compound	symmetry	functional	cell volume per atom [Å^3/atom]
Ca12Fe8Zr7Si5O48	P-1	r²SCAN+U	12.3